Calculated properties

boron arsenide (BAs) (F4̄3m, No. 216), C substituting for As at the As core of a 90° Shockley partial, Burgers vector 1/6⟨112⟩, line along ⟨110⟩, glide plane (111), core structure: glide set, with the double-period reconstruction, one defect per 13.5 Å of line
functional: HSE06 on r2SCAN geometries
remark: not checked against measurements
lowest-formation-energy charge state in the dislocation core, E_F − E_V = 46% of E_g: -1 e
most stable charge state in the bulk with the Fermi level 46% of the way up the gap: -1 e

gallium antimonide (GaSb) (F4̄3m, No. 216), Si substituting for Sb at the Sb core of a 30° Shockley partial, Burgers vector 1/6⟨112⟩, line along ⟨110⟩, glide plane (111), core structure: glide set, with its core atoms paired along the line, one defect per 17.3 Å of line
functional: HSE06 on r2SCAN geometries
remark: not checked against measurements; an electronic state is unsure
most stable charge state at the dislocation core with the Fermi level at mid-gap: -1 e
ground-state charge of the defect in bulk material away from the dislocation, E_F at the middle of the band gap: -1 e

Ni_i in amorphous SrTiO₃, Fermi level at the middle of the band gap
functional: r²SCAN
remark: not checked against measurements; a learned potential made the glass
q of the most stable charge state: 2 e

Rh_i in Si-rich a-SiN:H with 13 at.% H, Fermi level at the middle of the band gap
functional: DD-PBE0 on r2SCAN geometries
remark: not checked against measurements; the glass is a bond-switching model; no lower charge was tried
q of the most stable charge state: -1 e

Mn_i in amorphous Si₂N₂O, Fermi level at the middle of the band gap
functional: HSE06 on r2SCAN geometries
remark: not checked against measurements; a learned potential made the glass; no lower charge was tried; the guest binds to a flaw of the glass in some cells
q of the most stable charge state: 0.00 e

Pd_i in amorphous Si₃N₄, Fermi level at the middle of the band gap
functional: r2SCAN+rVV10 on r2SCAN geometries
remark: not checked against measurements; a learned potential made the glass; the guest binds to a flaw of the glass in some cells
q of the most stable charge state: 0.00 e

silicon (Si) (Fd3̄m, No. 227), cadmium replacing silicon at the Frank partial dislocation bordering an inserted extra plane, Burgers vector 1/3⟨111⟩, line along ⟨110⟩, fault plane (111), core structure: 5/7 ring, with every atom fourfold, one defect per 15.4 Å of line
functional: HSE06 on r2SCAN geometries
remark: not checked against measurements
most stable charge state at the dislocation core with the Fermi level at mid-gap: 0.00 e
ground-state charge of the defect in bulk material away from the dislocation, E_F at the middle of the band gap: -1 e
charge transition level ε(+1/0) in the bulk, relative to the VBM: 0.20 eV
charge transition level ε(0/-1) in the bulk, relative to the VBM: 0.47 eV
charge transition level ε(-1/-2) in the bulk, relative to the VBM: 0.83 eV

Mo_i in amorphous MgAl₂O₄, Fermi level at the middle of the band gap
functional: r²SCAN
remark: not checked against measurements; a learned potential made the glass; a higher charge may be more stable
q of the most stable charge state: 3 e

gallium arsenide (GaAs) (F4̄3m, No. 216), Fe_Ga substitutional defect in the Ga core of a pure-edge Lomer dislocation, Burgers vector 1/2⟨110⟩, line along ⟨110⟩, glide plane (001), core structure: 5/7 ring, one defect per 16.0 Å of line
functional: HSE06 on r2SCAN geometries
remark: not checked against measurements; the crystal between the cell's cores is strongly sheared
lowest-formation-energy charge state in the dislocation core, E_F − E_V = 47% of E_g: -1 e
most stable charge state in the bulk with the Fermi level 47% of the way up the gap: -1 e
charge transition level ε(0/-1) in the bulk, relative to the VBM: 0.36 eV

added Nb atom in a-SiN:H (H content 20 at.%), Fermi level at the middle of the band gap
functional: DD-PBE0 on r2SCAN geometries
remark: not checked against measurements; the glass is a bond-switching model; no lower charge was tried
q of the most stable charge state: 1 e

silicon carbide (SiC) (F4̄3m, No. 216), O_C substitutional defect in the C core of a pure-edge Lomer dislocation, Burgers vector 1/2⟨110⟩, line along ⟨110⟩, glide plane (001), core structure: 5/7 ring, one defect per 12.3 Å of line
functional: HSE06 on r2SCAN geometries
remark: not checked against measurements; the crystal between the cell's cores is strongly sheared
most stable charge state at the dislocation core with the Fermi level at mid-gap: 2 e
ground-state charge of the defect in bulk material away from the dislocation, E_F at the middle of the band gap: 2 e
ε(+2/+1) − E_VBM,bulk at the core: 1.57 eV
ε(+1/0) − E_VBM,bulk at the core: 1.91 eV
charge transition level ε(+2/+1) in the bulk, relative to the VBM: 1.88 eV
charge transition level ε(+1/0) in the bulk, relative to the VBM: 2.18 eV

an extra Mo atom in amorphous ZrSiO4, Fermi level at mid-gap
functional: r2SCAN+rVV10 on r2SCAN geometries
remark: not checked against measurements; a learned potential made the glass; a higher charge may be more stable
q of the most stable charge state: 2 e

an extra Ge atom in organosilicate glass (SiCOH) with one methyl group to three Si, Fermi level at mid-gap
functional: r²SCAN
remark: not checked against measurements; the glass is a bond-switching model; a higher charge may be more stable; no lower charge was tried
q of the most stable charge state: 0.00 e

an extra La atom in amorphous GeO2, Fermi level at mid-gap
functional: HSE06 on r2SCAN geometries
remark: not checked against measurements; a learned potential made the glass
q of the most stable charge state: 1 e

indium phosphide (InP) (F4̄3m, No. 216), Ni interstitial at the In-core 90° Shockley partial dislocation, Burgers vector 1/6⟨112⟩, line along ⟨110⟩, glide plane (111), core structure: glide set, with the double-period reconstruction, one defect per 16.7 Å of line
functional: HSE06 on r2SCAN geometries
remark: not checked against measurements
lowest-formation-energy charge state in the dislocation core, E_F − E_V = 64% of E_g: 1 e
most stable charge state in the bulk with the Fermi level 64% of the way up the gap: 1 e
charge transition level ε(+1/0) in the bulk, relative to the VBM: 1.09 eV

an extra Ni atom in amorphous Si2N2O, Fermi level at mid-gap
functional: PBEsol on r2SCAN geometries
remark: not checked against measurements; a learned potential made the glass
q of the most stable charge state: 0.00 e

Rh_i in amorphous MgSiO₃, Fermi level at the middle of the band gap
functional: PBEsol on r2SCAN geometries
remark: not checked against measurements; a learned potential made the glass; this method may prefer other sites
q of the most stable charge state: 1 e

an extra Al atom in amorphous GeSe, Fermi level at mid-gap
functional: PBEsol on r2SCAN geometries
remark: not checked against measurements; a learned potential made the glass
q of the most stable charge state: 1 e

Sn_i in amorphous La₂O₃, Fermi level at the middle of the band gap
functional: r2SCAN+rVV10 on r2SCAN geometries
remark: not checked against measurements; a learned potential made the glass
q of the most stable charge state: 2 e

aluminum arsenide (AlAs) (F4̄3m, No. 216), Fe_Al at the As core of the 30° Shockley partial dislocation, Burgers vector 1/6⟨112⟩, line along ⟨110⟩, glide plane (111), core structure: glide set, with its core atoms paired along the line, one defect per 16.1 Å of line
functional: HSE06 on r2SCAN geometries
remark: not checked against measurements
most stable charge state at the dislocation core with the Fermi level at mid-gap: -1 e
ground-state charge of the defect in bulk material away from the dislocation, E_F at the middle of the band gap: -1 e
charge transition level ε(0/-1) in the bulk, relative to the VBM: 0.82 eV

interstitial W atom in organosilicate glass (SiCOH) with a single methyl group per Si, Fermi level at the middle of the band gap
functional: r2SCAN+rVV10 on r2SCAN geometries
remark: not checked against measurements; the glass is a bond-switching model; no lower charge was tried
q of the most stable charge state: 0.00 e

Co dissolved interstitially in a-SiCN:H with 21% H, Fermi level at the middle of the band gap
functional: r²SCAN
remark: not checked against measurements; the glass is a bond-switching model; the guest binds to a flaw of the glass in some cells
q of the most stable charge state: 0.00 e

Ru_i in amorphous ZrSiO₄, Fermi level at the middle of the band gap
functional: r²SCAN
remark: not checked against measurements; a learned potential made the glass
q of the most stable charge state: 1 e

one extra Rh atom in a BPSG network with three B and two P to every 14 Si, Fermi level at the middle of the band gap
functional: r2SCAN+rVV10 on r2SCAN geometries
remark: not checked against measurements; the glass is a bond-switching model
q of the most stable charge state: 1 e